DFT results

| compound | case | method | remark | core-level O 1s binding-energy shift (relative to its element's mean in the defect-free film) [eV] |
|---|---|---|---|---|
| amorphous InGaZnO4 (cooled at 3 K/ps) | O atom (neighbours Ga at 1.93 Å (which has 5 O), Zn at 2.00 Å (4 O), Ga at 2.00 Å (5 O), In at 2.32 Å (6 O); 2.28 Å from the defect) at an O vacancy holding one H (charge -1; as H on metal; the missing O was bonded to 1 In, 1 Ga and 2 Zn; nearest metals Zn at 1.6 Å, Zn at 1.9 Å, Ga at 2.2 Å, In at 2.6 Å and Ga at 3.0 Å) | HSE06 ΔSCF on r2SCAN geometries | not checked against measurements; a learned potential made the glass; metals trap two of the electrons, and in HSE06 such forms are almost never as stable as charge +1; without the cell's charged background, about 0.2 eV higher per unit of positive charge | 0.23 |